Calculations on LuBi2 (Cmce) with DFT (PBEsol) yield a density of states within about 0.4 eV of the Fermi level of 0.409 states/eV per atom.
With PW91, we obtain for Ca2In (Pnma, #62) (+2% biaxial strain in the (001) plane) a density of states within about 0.4 eV of the Fermi level of 0.793 states/eV per atom.